Calculated properties

## gas-phase ligand exchange Sc(Me-amd)Cp2 + AlH3 → ScH(Me-amd)Cp + AlH2Cp, Me-amd: N,N'-dimethylacetamidinate
collision-limit rate theory on ωB97M-V//ωB97X-D3(BJ) results
remark: not checked against measurements; no saddle was found, and the real rate may be far lower; the pair may be trapped as a complex
log10 of an upper bound on the reaction probability per collision (100 °C, high-pressure limit): -13.7
log10 of an upper bound on the reaction probability per collision (200 °C, high-pressure limit): -10.4
log10 of an upper bound on the reaction probability per collision (300 °C, high-pressure limit): -8.3
log10 of an upper bound on the reaction probability per collision (400 °C, high-pressure limit): -6.7

## gas-phase ligand exchange Al(CH3CH(CH3)O)(CH3)2 + In(CH3)3 → Al(CH3)3 + In(CH3CH(CH3)O)(CH3)2
collision-limit rate theory on ωB97M-V//ωB97X-D3(BJ) results
remark: not checked against measurements; no saddle was found, and the real rate may be far lower
log10 of an upper bound on the reaction probability per collision (100 °C, high-pressure limit): -11.5
log10 of an upper bound on the reaction probability per collision (200 °C, high-pressure limit): -9.3
log10 of an upper bound on the reaction probability per collision (300 °C, high-pressure limit): -7.8
log10 of an upper bound on the reaction probability per collision (400 °C, high-pressure limit): -6.7